Calculated properties

r2SCAN+rVV10 with HSE06 band edges predicts that interstitial cobalt in rhombohedral GeTe has a N_unpaired (q = +1) of 2 and a N_unpaired (q = -1) of 0.00. r2SCAN with HSE06 band edges gives Si on As's site in BaZn2(AsO4)2 (P21/c) (site 4e at 0.06 0.09 0.74) (remark: further charges may be stable) a N_unpaired (q = 0) of 1 and a N_unpaired (q = -1) of 0.00.